Computed values

* K5NaCe2(SO4)6 in C2/m, #12: r²SCAN+U shifted to the HSE06 gap refractive index at 589 nm at 25° to the c axis 1.55, refractive index along the b axis at 589 nm 1.57, index of refraction at 589 nm along a principal axis tilted 45° from a 1.58
* C12H10Cl3NO3S in P21/m: r²SCAN+rVV10 shifted to the HSE06 gap refractive index along the b axis at 589 nm 1.56, n(589 nm, E ⊥ ab) 1.84, index of refraction along a at a wavelength of 589 nm 2.01
* SrLaSe2F in P4/nmm, #129: r²SCAN+rVV10 shifted to the HSE06 gap index of refraction at 589 nm for light polarized perpendicular to the c-axis 2.41, refractive index for 589 nm light polarised parallel to the c-axis 2.54
* KSnIO6 in P312: r²SCAN shifted to the HSE06 gap index of refraction at 589 nm for light polarized perpendicular to the c-axis 1.77, refractive index for 589 nm light polarised parallel to the c-axis 1.70
* CsAg2F7 in C2/c: r²SCAN shifted to the HSE06 gap index of refraction at 589 nm almost perpendicular to the ab-plane 1.61, refractive index along the b axis at 589 nm 1.87, index of refraction at 589 nm along a principal axis tilted 5° from a 1.89
* Cu2NiTeO6 in I212121: r²SCAN+U shifted to the HSE06 gap index of refraction along a at a wavelength of 589 nm 2.20, refractive index along the b axis at 589 nm 2.20, refractive index for 589 nm light polarised parallel to the c-axis 2.23
* YAg(SO4)2 in R-3, #148: r²SCAN shifted to the HSE06 gap index of refraction at 589 nm for light polarized perpendicular to the c-axis 1.70, refractive index for 589 nm light polarised parallel to the c-axis 1.72
* Ca5PoSe4 in I4/m, #87: r²SCAN+rVV10 shifted to the HSE06 gap index of refraction at 589 nm for light polarized perpendicular to the c-axis 2.46, refractive index for 589 nm light polarised parallel to the c-axis 2.45
* TlPbYBr6 in P-31c: r²SCAN+rVV10 shifted to the HSE06 gap index of refraction at 589 nm for light polarized perpendicular to the c-axis 2.09, refractive index for 589 nm light polarised parallel to the c-axis 2.04
* Cs3TlTh2Te6 in C2/m, #12: r²SCAN+rVV10 shifted to the HSE06 gap refractive index at 589 nm at 31° to the c axis 2.64, refractive index along the b axis at 589 nm 3.01, index of refraction at 589 nm along a principal axis tilted 49° from a 3.28
* hilgardite-type Pb2B5O9I: r²SCAN shifted to the HSE06 gap with spin–orbit coupling index of refraction along a at a wavelength of 589 nm 2.22, refractive index along the b axis at 589 nm 2.32, refractive index for 589 nm light polarised parallel to the c-axis 2.01
* RbInO2 in R-3m, #166: r²SCAN shifted to the HSE06 gap index of refraction at 589 nm for light polarized perpendicular to the c-axis 1.96, refractive index for 589 nm light polarised parallel to the c-axis 1.89
* Y2MgCoO6 in R-3: r²SCAN+U shifted to the HSE06 gap index of refraction at 589 nm for light polarized perpendicular to the c-axis 2.43, refractive index for 589 nm light polarised parallel to the c-axis 2.42
* Ca4BiSbO in I4mm, #107: r²SCAN shifted to the HSE06 gap with spin–orbit coupling index of refraction at 589 nm for light polarized perpendicular to the c-axis 3.38, refractive index for 589 nm light polarised parallel to the c-axis 3.35
* KNa2TiCl6 in P1, #1: r²SCAN+U+rVV10 shifted to the HSE06 gap real part of the refractive index at 589 nm with the electric field 64° off the b axis 1.70, refractive index at 589 nm at 19° to the c axis 1.72, index of refraction at 589 nm along a principal axis tilted 29° from a 1.72
* Tl3Pb2NpS6 in C2/m, #12: r²SCAN+rVV10 shifted to the HSE06 gap real part of the refractive index at 589 nm with the electric field 55° off the b axis 2.90, real part of the refractive index at 589 nm with the electric field 35° off the b axis 3.16, index of refraction at 589 nm along a principal axis tilted 26° from a 3.33
* Rb2TlAs in P2_1/m, #11: r²SCAN+rVV10 shifted to the HSE06 gap refractive index along the b axis at 589 nm 2.82, refractive index at 589 nm at 6° to the c axis 2.78, refractive index at 589 nm for light polarized almost perpendicular to the bc plane 2.92
* C12H9Cl5FeN3P3 in P2_1/m, #11: r²SCAN+rVV10 shifted to the HSE06 gap refractive index along the b axis at 589 nm 1.72, refractive index at 589 nm at 51° to the c axis 1.84, index of refraction at 589 nm along a principal axis tilted 35° from a 1.92
* Cr2Se3 in R-3m: r²SCAN+rVV10 shifted to the HSE06 gap index of refraction at 589 nm for light polarized perpendicular to the c-axis 5.22, refractive index for 589 nm light polarised parallel to the c-axis 3.72
* Ca2As3 in P2/c, #13: r²SCAN shifted to the HSE06 gap index of refraction at 589 nm along a principal axis tilted 28° from a 3.49, refractive index along the b axis at 589 nm 3.82, refractive index at 589 nm at 12° to the c axis 4.06
* HgGa2Te2S2 in C2, #5: r²SCAN+rVV10 shifted to the HSE06 gap index of refraction at 589 nm along a principal axis tilted 4° from a 3.12, refractive index along the b axis at 589 nm 3.12, index of refraction at 589 nm almost perpendicular to the ab-plane 3.46
* LaMoO4 in P4/nbm, #125: r²SCAN+U shifted to the HSE06 gap index of refraction at 589 nm for light polarized perpendicular to the c-axis 2.26, refractive index for 589 nm light polarised parallel to the c-axis 2.34
* CsK2PtO2 in Pnnm, #58: r²SCAN+rVV10 shifted to the HSE06 gap index of refraction along a at a wavelength of 589 nm 1.92, refractive index along the b axis at 589 nm 2.01, refractive index for 589 nm light polarised parallel to the c-axis 1.86
* Rb2Cu2NiCl6 in P-1, #2: r²SCAN+U+rVV10 shifted to the HSE06 gap real part of the refractive index at 589 nm with the electric field 15° off the b axis 1.79, refractive index at 589 nm at 44° to the c axis 1.79, refractive index at 589 nm for light polarized almost perpendicular to the bc plane 1.88
* Sr2MgUO6 in P2_1/c, #14: r²SCAN shifted to the HSE06 gap with spin–orbit coupling refractive index at 589 nm at 14° to the c axis 1.97, refractive index along the b axis at 589 nm 1.97, index of refraction at 589 nm along a principal axis tilted 22° from a 1.98
* CsEuBrCl2 in P4/mbm, #127: r²SCAN+rVV10 shifted to the HSE06 gap index of refraction at 589 nm for light polarized perpendicular to the c-axis 1.71, refractive index for 589 nm light polarised parallel to the c-axis 1.74
* scheelite-type potassium metaperiodate: r²SCAN shifted to the HSE06 gap index of refraction at 589 nm for light polarized perpendicular to the c-axis 1.75, refractive index for 589 nm light polarised parallel to the c-axis 1.74 [measured: refractive index 1.6205 (tetragonal, single crystal, at 589 nm, in the basal plane, 298 K), refractive index 1.6479 (at 589 nm, along c, 298 K)]
* LiAc3Co2O9 in P-3m1, #164: r²SCAN+U shifted to the HSE06 gap index of refraction at 589 nm for light polarized perpendicular to the c-axis 2.77, refractive index for 589 nm light polarised parallel to the c-axis 2.79
* YAlCO in R-3m, #166: r²SCAN shifted to the HSE06 gap index of refraction at 589 nm for light polarized perpendicular to the c-axis 3.33, refractive index for 589 nm light polarised parallel to the c-axis 2.88
* C16H14N2O5 in P-1, #2: r²SCAN+rVV10 shifted to the HSE06 gap refractive index at 589 nm at 18° to the c axis 4.19, index of refraction at 589 nm along a principal axis tilted 18° from a 1.59, real part of the refractive index at 589 nm with the electric field 21° off the b axis 3.14
* C24H20O4PRe in I-4: r²SCAN+rVV10 shifted to the HSE06 gap index of refraction at 589 nm for light polarized perpendicular to the c-axis 1.90, refractive index for 589 nm light polarised parallel to the c-axis 1.83
* LiNiAlF6 in P4_2nm, #102: r²SCAN+U shifted to the HSE06 gap index of refraction at 589 nm for light polarized perpendicular to the c-axis 1.45, refractive index for 589 nm light polarised parallel to the c-axis 1.47